Simulation summary

Q: What does DFT-PBEsol give for hexagonal NiCoRu₂ (P6̄m2)?
A: The Fermi velocity averaged over the Fermi surface is 3.398 10⁵ m/s, the maximum spin magnetic moment on a single atom is 0.923 μB, the direction-averaged ωp is 6.308 eV, the bare in-plane plasma frequency ωp,ab is 7.035 eV, the Drude plasma frequency for light polarized along c is 4.516 eV and the ρ × λ (directional average) is 6.030 10⁻¹⁶ Ω m².

Q: What does DFT (LDA) give for tetragonal Al₃AuLa (I4mm) (at 6 GPa)?
A: The atomic volume is 19 Å³/atom.